py-sc-fermi gives Mg3ZnO4 [Pm-3m] (density: 18, kelvin: 300, masses: electron 0.3 hole 6.54) a log10 of the free hole concentration in cm⁻³ at 300 K of 12.7. Independent particles on r2SCAN's bands predicts that cubic ordered In0.75Ga0.25P [P-43m, cubic] (gap: own, wavelength: 589) has a photon energy at which the absorption coefficient reaches 1 μm⁻¹ of 1.29 eV and an independent-particle refractive index in the long-wavelength limit of 3.14. r2SCAN gives rhombohedral rubidium germanium chloride (RbGeCl3) [R3m, rhombohedral] an E_form of -1.48 eV per atom. r2SCAN gives wurtzite zinc sulphide an ion-clamped dielectric constant (r²SCAN) of 5.38. When ZnS (phase not stated) is measured, the electronic permittivity is 5.13 (square of refractive index). r2SCAN predicts that cubic ordered GaAs0.75P0.25 [P-43m, cubic] has a cell volume per atom of 22.1 Å^3/atom. r2SCAN gives zinc blende ZnSe a total magnetic moment per atom of 0.00 μB per atom. r2SCAN, fitted with further neighbours gives cubic lanthanum nickel manganite (La2NiMnO6) [Fm-3m, cubic] a coupling between nearest neighbours by a fit to many orders (positive if antiferromagnetic) of -20.1 meV. r2SCAN predicts that trigonal ordered Ga0.5Al0.5N [P3m1, trigonal] has a calculated density of 4.75 g/cm3, a decomposition energy (negative if stable) of 8 meV/atom and a cohesive energy per atom of 5.14 eV per atom.